Calculated properties

With DFT-HSE06, we obtain for the N(O) defect in theta-aluminum(III) oxide (at the O site with 3 Al neighbors (average distance 1.83 Å), spin moment 0 μB in the +3 charge state and 1 μB in the +2 charge state) (remark: it has rearranged away from the named sites; the same atoms are lower as another defect) a transition level above valence band (+3/+2) of 0.43 eV and a transition level below conduction band (+3/+2) of 6.15 eV.
With r2SCAN+rVV10 + SOC, we obtain for interstitial Al inside the layer in free-standing monolayer 2H-MoSe2 (remark: the same atoms are lower as another defect; its charges may be different centres; such values missed their lab check) a transition level above valence band (+1/0) of 0.16 eV, a transition level below conduction band (+1/0) of 1.30 eV, a transition level relative to the vacuum level (+1/0) of -5.32 eV, a transition level above valence band (0/-1) of 0.90 eV, a transition level below conduction band (0/-1) of 0.56 eV and a transition level relative to the vacuum level (0/-1) of -4.58 eV.
With r2SCAN+rVV10 on r2SCAN geometries, we obtain for amorphous SiO2 (densified) containing one interstitial Ir atom (mean over the most stable site of each cell) (remark: not checked against measurements; the glass is a bond-switching model) a transition level above valence band (+3/+2) of 0.11 eV, a transition level above valence band (+2/+1) of 1.66 eV, a transition level above valence band (+1/0) of 2.30 eV and a transition level above valence band (0/-1) of 3.93 eV.
With DFT-HSE06, we obtain for amorphous indium gallium zinc oxide (In:Ga:Zn = 1:3:2 in atomic ratio) with interstitial oxygen (where the defect of charge 0 is a peroxide species, first O coordinated to Ga at 1.88 Å and Zn at 2.05 Å, second to Zn at 2.13 Å and In at 2.21 Å) (remark: a learned potential made the glass; not checked against measurements, and a related check on crystals missed; one site in one model; includes a lasting rearrangement of the glass) a transition level above valence band (0/-2) of 1.73 eV.
With HISS, we obtain for C(Si)-Co(i) in elemental silicon-I (overall spin moment 2 μB when the defect charge is +1, 1 μB when it is 0) (remark: the pair isn't bound at some charges; this method missed its lab check) a transition level above valence band (+1/0) of 0.94 eV and a transition level below conduction band (+1/0) of 0.48 eV.
Calculations on the Au(i) defect in hafnium zirconate (P21, no. 4) (alloy with an ordered atomic arrangement) with r2SCAN with HSE06 band edges (remark: a lower state may be missing; spin-orbit coupling matters here, and is left out; less sure for a partly filled d or f shell; the carriers may be the host's own; the host's gap may be too narrow) yield a transition level above valence band (+3/+1) of 1.67 eV, a transition level below conduction band (+3/+1) of 4.04 eV, a transition level above valence band (+1/-1) of 3.27 eV and a transition level below conduction band (+1/-1) of 2.44 eV.
Calculations on Te_S adjacent to V_S in the same S plane, free-standing 2H-WS2 single layer with r2SCAN+rVV10 + SOC (remark: such values missed their lab check) yield a transition level above valence band (0/-1) of 1.55 eV, a transition level below conduction band (0/-1) of 0.17 eV and a transition level relative to the vacuum level (0/-1) of -4.18 eV.
Calculations on the Br(Sb) defect in zinc-blende gallium(III) antimonide (F-43m, no. 216) with G0W0 from r2SCAN + r2SCAN+rVV10 relaxation energies (remark: an unsure finite-size correction; spin-orbit coupling matters here, and is left out; not converged with the cell's size; not checked against measurements) yield a transition level above valence band (+2/+1) of 0.60 eV.
With DFT-r2SCAN, we obtain for Mg(Si)-V(Si) in 4H-carborundum (both defects at cubic (k) sites of the Si sublattice, net magnetic moment 0 μB at q = 0 and 1 μB at q = -1, not the lowest-energy form but a metastable one at q = -1) (remark: the same atoms are lower as another defect; the spin is unsure; may be a broken-symmetry spin state; this method missed its lab check) a transition level above valence band (0/-1) of 1.26 eV and a transition level below conduction band (0/-1) of 1.35 eV.
Calculations on the Li(Si) defect in zirconium(IV) silicate (I41/amd, no. 141) with G0W0 from r2SCAN + r2SCAN relaxation energies (remark: the host's gap may be too narrow; the carriers probably lie mostly on the host's atoms; not converged with the cell's size; not checked against measurements) yield a transition level above valence band (+2/+1) of 1.28 eV and a transition level above valence band (+1/0) of 2.38 eV.
Calculations on I on Se's site in Zn4SeS3 (P-43m) (an ordered alloy) with DD-RSH-CAM (remark: a charge may not be stable; this method missed its lab check) yield a transition level above valence band (+1/-1) of 3.66 eV and a transition level below conduction band (+1/-1) of 0.05 eV.
Calculations on the Fe(Al) defect in yttrium aluminum garnet (Y3Al5O12) (at the 24d position, 4 × O at ⟨d⟩ = 1.77 Å) with DD-RSH-CAM (remark: less sure for a partly filled d or f shell; the carriers may be the host's own; a charge may not be stable; the host's gap may be too wide; this method missed its lab check) yield a transition level above valence band (+3/+1) of 1.06 eV and a transition level below conduction band (+3/+1) of 7.02 eV.